Simulation summary

[DFT (r2SCAN)] H interstitial in amorphous InGaZnO4, site mean (remark: a learned potential made the glass; not checked against measurements): minimum one-hop energy barrier, proton to another O atom, q = +1 = 0.66 eV